First-principles data

GGA-PBEsol gives the (11-20) RuAgCu2 surface (P3m1) (5.3 Å film) a ⟨d_NN⟩ of 2.470 Å, a vertical distance between the film's topmost and bottommost nuclei of 4.349 Å and a minimum nearest-neighbour distance of 2.396 Å. GGA-PBEsol predicts that a (100) film of Au4Ag5In (about 7 Å thick (on the ordered crystal's own axes), with Cu for the outermost Ag) has a ⟨d_NN⟩ of 2.659 Å, a thickness d from the bottommost to the topmost atom of 5.461 Å and a minimum distance d_min from a substitution site to any atom in the rest of the slab of 2.570 Å. HSE06+D3 gives a freestanding sheet of BSe (P-3m1) (1 layer) a ⟨d_NN⟩ of 1.882 Å, a thickness d from the bottommost to the topmost atom of 3.511 Å and an a-axis lattice constant of 3.235 Å. r²SCAN predicts that the (100) HfTa2Nb2C5 surface (C2/m) (10.6 Å film) has a ⟨d_NN⟩ of 2.123 Å, a vertical distance between the film's topmost and bottommost nuclei of 10.00 Å and a minimum nearest-neighbour distance of 1.994 Å.